{"formula": "TlCu6O8Br", "sg": "Fm-3m", "xc": "r2SCAN", "reflectance dip wavelength [nm]": 650, "dip reflectance [%]": 27}
{"formula": "Ba2RhCu", "sg": "P63/mmc", "xc": "r2SCAN+rVV10", "reflectance dip wavelength [nm]": 610, "dip reflectance [%]": 39}
{"formula": "La8As4P3S", "sg": "R-3m, #166", "xc": "r2SCAN+rVV10", "reflectance dip wavelength [nm]": 480, "dip reflectance [%]": 29}
{"formula": "ordered Ba0.5Ca0.5Mg", "sg": "P4/mmm, #123", "xc": "r2SCAN", "reflectance dip wavelength [nm]": 410, "dip reflectance [%]": 52}
{"formula": "ordered YCuGe0.5Si0.5", "sg": "P-6m2, #187", "xc": "r2SCAN", "reflectance dip wavelength [nm]": 470, "dip reflectance [%]": 32}
{"formula": "ScAlGe2", "sg": "I4/mmm, #139", "xc": "r2SCAN", "reflectance dip wavelength [nm]": 660, "dip reflectance [%]": 59}
{"formula": "NiCuGa6", "sg": "Cmmm, #65", "xc": "r2SCAN", "reflectance dip wavelength [nm]": 670, "dip reflectance [%]": 66}
{"formula": "MgMnPt2", "sg": "I4/mmm", "xc": "r2SCAN", "reflectance dip wavelength [nm]": 490, "dip reflectance [%]": 57}